crystal  case  theory  remark  energy of reaction with all species adsorbed separately [eV]
surface reaction Al(acac)I(ads) → AlI(ads) + acac(ads) on the Al/Co termination of CoAl(110)  acac: acetylacetonate  optB88-vdW//rev-vdW-DF2  this method puts whole depositions too far uphill; a pose with a barely broken bond is lower  0.82